formula & space group & method & result \\
\hline
tetragonal NaCa2AcO4 & I4/mmm & r²SCAN & effective mass of electrons in the (001) plane 0.77 m0; c-axis electron effective mass 0.52 m0 \\
triclinic C4H2N3S2 & P-1 & r²SCAN+rVV10 & me* at 6° from a 1.4 m0; electron effective mass at 16° from the normal to the ac plane 3.2 m0; electron mass 5° off the ab-plane normal 5.0 m0 \\
triclinic C15H14BrNO & P-1 & r²SCAN+rVV10 & electron mass in a direction 16° away from the perpendicular to the b–c plane 2.3 m0; me* (8° from [001]) 9.0 m0; electron effective mass at 16° from the normal to the ac plane 14 m0 \\
tetragonal Rb5PTe & P4/mmm & r²SCAN+rVV10 & effective mass of electrons in the (001) plane 0.22 m0; c-axis electron effective mass 0.25 m0 \\